DFT results

HfSnPt2Se8 (space group C2/m), neutral Se vacancy (site 2 of 4), 24-atom cell, from the pure elements
functional: PET-OMAD-S (machine-learned potential)
remark: doubtful: it includes the strain energy of another functional's geometry
formation enthalpy: 1.9 eV

CoPdAs6 (space group C2/m), neutral As vacancy (site 2 of 4), 32-atom cell, from the pure elements
functional: r2SCAN meta-GGA
formation enthalpy: 1.8 eV

Ca2Cu4ZnGe3 (space group #115), neutral copper-site vacancy (VCu) (site 2 of 3), 30-atom cell, from the pure elements
functional: r2SCAN meta-GGA
remark: doubtful: it includes the strain energy of another functional's geometry
formation enthalpy: 0.9 eV

Sr2Ir3CuGa4 (space group P-4m2), neutral H interstitial, 30-atom cell, from the pure elements
functional: r²SCAN+SOC
remark: doubtful: it includes the strain energy of another functional's geometry
formation enthalpy: 0.0 eV

CuIrGeS4 (space group #74), neutral sulfur-site vacancy (VS) (next to 1 Cu, 1 Ge and 2 Ir), 28-atom cell, from the pure elements
functional: DFT (PBEsol)
formation enthalpy: 3.2 eV

NaTaN2 (space group #122), neutral nitrogen-site vacancy (VN), 32-atom cell, from the pure elements
functional: HSE06 hybrid DFT
remark: doubtful: it includes the strain energy of another functional's geometry
formation enthalpy: 3.9 eV

Mg8In (space group #139), neutral boron interstitial defect (B_i), 27-atom cell, Mg-rich
functional: HSE06 hybrid DFT
remark: doubtful: it includes the strain energy of another functional's geometry
formation enthalpy: 1.2 eV

Sc6WSb2 (space group #157), neutral antimony on the scandium site (SbSc) (12-fold site), 27-atom cell, from the pure elements
functional: optB88-vdW
remark: doubtful: it includes the strain energy of another functional's geometry
formation enthalpy: 0.7 eV

MgVRu2 (space group #123), neutral magnesium on the vanadium site (Mg_V), 32-atom cell, from the pure elements
functional: DFT (PBEsol)
formation enthalpy: 2.0 eV

Ta3NbV2C6 (space group #156), neutral carbon-site vacancy (v_C) (site 1 of 6), 48-atom cell, from the pure elements
functional: HSE06 hybrid DFT
remark: doubtful: it includes the strain energy of another functional's geometry
formation enthalpy: 0.4 eV

BaScAuS3 (space group #11), neutral sulfur-site vacancy (VS) (next to 1 Au and 2 Sc), 48-atom cell, from the pure elements
functional: r²SCAN+SOC
remark: doubtful: it includes the strain energy of another functional's geometry
formation enthalpy: 1.5 eV

Hf2GaBi3 (space group #115), neutral bismuth-site vacancy (VBi) (5-fold site), 24-atom cell, from the pure elements
functional: MACE-MPA-0 (machine-learned potential)
formation enthalpy: 2.1 eV